First-principles data

Formula & Space group & System & Method & Density [g/cm³] & Cohesive energy [eV/atom] \\
\hline
LaSc$_{2}$NbS$_{6}$ & Cmcm & spin-paired calculation & r²SCAN+rVV10 & 3.73 & 5.82 \\